Simulation summary

formula, symmetry, case, functional, remark, computed HOMO-LUMO energy gap ΔE_HL [eV]
stannite-type Cu2HgSnSe4, -, "magnesium substituting for copper, 1 in 8", PBEsol, -, 0.000
epsilon-MoO3, -, "zinc substituting for molybdenum, 25% Zn", evGW@r²SCAN, -, 1.566
ScZn3InO6, R3m, "neutral O vacancy (site 4 of 6), 33-atom cell", DD-RSH-CAM, -, 1.841
Cu2HgSnTe4, I-42m, "V substituting for Sn, 1 in 4", r²SCAN+rVV10, "doubtful: the moment doesn't fit the electron count, so bands are partly filled on this k-mesh", 0.000